First-principles data

one adsorbed Mo atom at a step along the close-packed direction of Mo(110) with an alternating Mo–Sn edge | PBEsol (remark: the same calculation in r2SCAN+rVV10 missed its lab check on metal adatoms; the adatom is metastable, as it's lower once it enters or rearranges the surface; the added element's arrangement is assumed) | adatom adsorption energy at the lower step edge, referenced to the isolated atom (negative if bound): -6.404 eV
hydroxylated monoclinic HfO2(-111) with 2.3×10¹⁴ cm⁻² terminal and 2.3×10¹⁴ cm⁻² bridging OH groups, reaction O-H* + Mo(NtBu)2(NMe2)2 → O-Mo(NtBu)2(NMe2)* + HNMe2 (first ligand exchange), surface cell area 1.31 nm² | r2SCAN+rVV10 (remark: this method missed its lab check on barriers; no saddle was found; the barrier from the intact adsorbed state is unknown) | Ea from the start of the path: 0.00 eV | Ea,overall incl. desorption (largest energy increase from any state to a later one): 0.92 eV
non-crystalline InGaZnO4 formed by cooling at 3 kelvin per picosecond, In atom (neighbours O at 2.05, 2.14, 2.29 and 2.41 Å; nearest metal Ga at 3.03 Å; 2.38 Å from the defect) with the most spin in its sphere at an O vacancy holding one H (charge 0; as H on metal; the missing O was bonded to 2 In, 1 Ga and 1 Zn; nearest metals In at 1.6 Å, Ga at 2.3 Å, Zn at 2.3 Å, In at 2.4 Å and Ga at 3.4 Å) | r2SCAN (remark: a learned potential made the glass; it may ionize in a larger cell; this form is never the stable one in HSE06) | s-projected atomic spin population (PAW sphere): 0.223 electrons | np↑ − np↓ within the atomic PAW sphere: 0.108 electrons | d-orbital spin population in the atom's PAW sphere: -0.006 electrons
H/Si(111) (H-capped everywhere but the reacting site), gain peak (mostly the Si-H stretch of SiH bonded to three Si) in the infrared difference spectrum (after less before, reacting groups only, field normal to the surface, 20 cm-1 line width) of the step SiH4(g) → SiH3* + H* (at two neighbouring top atoms (bare Si and bare Si)), 1.2 nm² supercell | r2SCAN+rVV10 (remark: the product may have lower forms) | harmonic frequency: 2145 cm-1
4H-SiC, N_{C}-Cl_{C} complex, 4H polytype, charge +2, on the C site with 4 Si at 1.88 to 1.90 Å, atom: Si with 1 N at 1.78 Å, 2 C at 1.89 Å and 1 Si at 2.33 Å, 1.8 Å from the defect | r2SCAN ΔSCF (remark: such values missed their lab check; the frozen core may make Si's shifts 10 to 20% too large) | Si 2p core-level shift relative to the same site in the perfect crystal: 0.41 eV | Si 2p core-level binding energy shift relative to the average over Si sites in the perfect crystal: 0.39 eV | initial-state Si 2p binding-energy shift with respect to the corresponding site in the pristine crystal: 0.58 eV | ΔEB(Si 2p) due to final-state effects (vs. the same site in the pristine host): -0.17 eV
ZrBe5 intermetallic (space group P6/mmm), structure optimized with r2SCAN | r2SCAN + spin-orbit coupling + Boltzmann transport with a constant mean free path (remark: the same calculation in r2SCAN missed its lab check) | weak-field ordinary Hall coefficient at 295 K with the magnetic field along the a axis: 6.80 ×10⁻¹⁰ m³/C | ordinary Hall resistivity per unit field ρH/B at 295 K for weak B along c (negative for electron-like conduction): 8.34 ×10⁻¹⁰ m³/C | direction-averaged initial slope dρ_H/dB of the ordinary Hall resistivity at 295 K (negative if electron-like): 7.31 ×10⁻¹⁰ m³/C
gaseous Ir(CNMe), name: (methyl isocyanide)iridium | ωB97M-V without VV10//ωB97X-D3(BJ) (remark: not checked against measurements) | mean static electronic polarizability ⟨α⟩: 12.7 Å^3
reaction MoO2Br2* + SiH3* → MoO2Br* + SiH3Br* on Si-terminated hexagonal MoSi2(10-11) | r2SCAN+rVV10//rev-vdW-DF2 (remark: the same calculation in rev-vdW-DF2 missed its lab check) | activation energy relative to the separately adsorbed reactants: 1.73 eV
the gas-phase dissociative ionization e⁻ + Ir(MeCp)(C2H4)2 → Ir(MeCp)(C2H4) + C2H4⁺ + 2 e⁻ | ωB97M-V//ωB97X-D3(BJ) (remark: not checked against measurements) | thermochemical threshold Eth(0 K): 12.30 eV
gas-phase DEA reaction WHF3 + e⁻ → WHF2 + F⁻ | ωB97M-V//ωB97X-D3(BJ) (remark: not checked against measurements; a ground state's spin is unsure) | thermochemical threshold Eth(0 K): 2.27 eV
gaseous GeH2(iPr), name: dihydrido(isopropyl)germanium | binary-encounter-Bethe (BEB) theory on Hartree-Fock orbitals with an ωB97M-V threshold (remark: not checked against measurements) | total ionization cross section at an incident electron energy of 50 eV: 12.1 Å² | total ionization cross section at an incident electron energy of 70 eV: 12.5 Å² | total ionization cross section at an incident electron energy of 100 eV: 11.9 Å² | total ionization cross section at an incident electron energy of 200 eV: 9.13 Å² | total ionization cross section at an incident electron energy of 500 eV: 5.21 Å² | total ionization cross section at an incident electron energy of 1000 eV: 3.12 Å²
the gas-phase dissociation AcOnBu⁺ (rearranged) → CH3CH2CH2CH2O⁺ (rearranged) + CH3CO, parent molecule: butyl acetate | ωB97M-V//ωB97X-D3(BJ) (remark: not checked against measurements) | reaction energy for dissociation at 0 K: 1.33 eV
native copper oxide modeled as Cu2O(100) with 5.6 bridging OH nm⁻², reaction O-H* + Ru(tmm)(CO)3 → O-Ru(CO)3(tmm·H)* (Ru(tmm)(CO)3 = tricarbonyl(trimethylenemethane)ruthenium) at a full inhibitor layer of bis(dimethylamino)dimethylsilane (bound by SiMe2(NMe2)2 + H* → SiC4H12N* + C2H7N; 1.4 per nm²), less one molecule per cell,, 1.43 nm² surface unit cell | HSE06-D3(BJ)//r2SCAN+rVV10 (remark: not checked against measurements) | ETS − E(separated reactants): 0.23 eV | activation energy from the adsorbed state: 1.01 eV | change in transition-state energy on inhibition, inhibited minus uninhibited, most favourable site on each surface: -0.08 eV | reaction energy from the separated reactants to the adsorbed products: -0.25 eV
the gas-phase dissociation InMe2(NHtBu) → InMe(NHtBu) + CH3 | ωB97M-V//ωB97X-D3(BJ) (remark: not checked against measurements) | ΔE_diss(0 K): 2.78 eV
gas-phase dissociative electron attachment e⁻ + Ti(MeCp)F3 → Ti(MeCp)F2 + F⁻ | B2GP-PLYP-D3(BJ)//ωB97X-D3(BJ) (remark: not checked against measurements) | thermochemical threshold Eth(0 K): 2.07 eV
Al(CH3)3* dissociation to Al(CH3)2* and CH3* on Al–Co-terminated CoAl(110) with an adlayer of 14.3 Al atoms nm⁻², 0.91 nm² surface supercell | optB88-vdW//rev-vdW-DF2 (remark: the same calculation in rev-vdW-DF2 missed its lab check on clean surfaces' barriers; an adsorbed state may be short-lived; it may split as it lands; no saddle, as the path falls straight to the products; DFT didn't follow the whole path; the top lies below the separated reactants or products) | barrier along the proposed path, relative to the adsorbed reactant: -0.07 eV
gas-phase DEA reaction ZnCl2 + e⁻ → ZnCl + Cl⁻ | B2GP-PLYP-D3(BJ)//ωB97X-D3(BJ) (remark: not checked against measurements) | thermochemical threshold Eth(0 K): 0.80 eV
H3PO4-mediated Si–O bond hydrolysis in Si(OH)2F–OSi(OH)3 (SiO2 cluster model) in water, explicit solvation by 3 further H2O, 1 mol dm⁻³ etchant, by an associative mechanism | LC-ωPBE-D3(BJ)/SMD//B3LYP-D4 (remark: this method missed its lab check) | ΔGRC relative to isolated reactants (T = 25 °C): 18.9 kJ mol⁻¹ | free energy of the Si–O bond-forming transition state TS1 relative to the isolated reactants at 25 °C: 47.5 kJ mol⁻¹ | G_rel of the 1st intermediate (adduct, T = 25 °C, referenced to separated reactants): 36.6 kJ mol⁻¹ | second-intermediate free energy referenced to the free reactants (adduct, 25 °C): 48.0 kJ mol⁻¹ | free energy of the product complex with respect to the isolated reactants at 25 °C: 21.9 kJ mol⁻¹
hafnium nitride (HfN) (space group Fm-3m), vacancy-mediated migration of silver, substitutional on the Hf site, paired with V_Hf | RPBE on r2SCAN geometries (remark: not checked against measurements; activation energies built on it missed their lab check) | 3D migration barrier: 3.36 eV | highest saddle-point energy for solute jumps, relative to the most stable solute–vacancy pair: 0.41 eV
aluminum antimonide (AlSb) (space group F-43m), intrinsic stacking fault on (111), εzz = +3% (z ∥ plane normal), enthalpy at the corresponding fixed σzz | r2SCAN (remark: not checked against measurements) | fault energy per unit area: 20.5 mJ/m²
a-In–Ga–Zn–O with cation ratio In:Ga:Zn = 1:3:2, O atom (neighbours Ga at 1.83 Å (which has 4 O), Ga at 1.87 Å (5 O), Ga at 1.96 Å (5 O)), melt-quench model no. 1, without defects | LAK ΔSCF on r2SCAN geometries (remark: not checked against measurements; a learned potential made the glass) | ΔBE(O 1s) relative to the O mean in the defect-free film: -0.08 eV
oxygen vacancy near the a-SiO2/a-InGaZnO4 interface, 0.1 Å into the amorphous SiO2 from interface 2, total charge +2, reaction: H in the O vacancy + H on a nearby anion → the vacancy + H2 | HSE06 (remark: one path at one site in one model; a doubtful saddle; no saddle lies above both ends; not checked against measurements) | forward activation energy: 2.00 eV
reaction [Zn(H2O)6]²⁺ + C6H5O7³⁻ ⇌ [Zn(C6H5O7)(H2O)3]⁻ + 3 H2O in aqueous solution, ligand, in any protonation state: citrate | ωB97M-V/C-PCM//B3LYP-D4 with no outer waters (remark: the same calculation in ωB97M-V/SMD missed its lab check) | log K for binding at 25 °C: 28.1
titanium nitride (Ti2N) (space group P4_2/mnm), F_{i} diffusion, parallel to [001], where diffusion is fastest | r2SCAN+rVV10 + harmonic transition-state theory on rescaled r2SCAN geometries and vibrations (remark: not checked against measurements) | common logarithm of the diffusion constant in m² s⁻¹ at 100 °C: -9.3 | common logarithm of the diffusion constant in m² s⁻¹ at 400 °C: -8.4 | common logarithm of the diffusion constant in m² s⁻¹ at 800 °C: -7.9 | diffusion activation energy Q (from the slope of the Arrhenius plot at 400 °C): 0.15 eV | common logarithm of the diffusion frequency factor D₀ in m²/s at 400 °C: -7.2